First-principles data

C in Fd-3m, Al on C's site next to O on C's site, charge -2, spin 1/2, about C1 symmetry, nucleus: C with 3 C at 1.47 to 1.54 Å and 1 Al at 2.21 Å, 2.92 Å from the atom with the most spin | r²SCAN on HSE06 geometries (remark: in a test radical the isotropic part was over 25% off the all-electron value) | A_iso(¹³C): 31.1 MHz | dipolar ¹³C hyperfine coupling constant T (A∥ = a_iso + 2T): 5.07 MHz
3C-silicon carbide in F-43m, No. 216, boron substituting for silicon adjacent to boron substituting for silicon, 3C polytype, charge -1, spin 1/2, about Cs symmetry, nucleus: C with 1 B at 1.67 Å and 2 Si at 1.87 Å, with the most spin | PBEsol on HSE06 geometries | A_iso(¹³C): 51.3 MHz | dipolar ¹³C hyperfine coupling constant T (A∥ = a_iso + 2T): 44.1 MHz | ∫(ρ↑ − ρ↓) dV over the atom's Voronoi cell: 0.491 electrons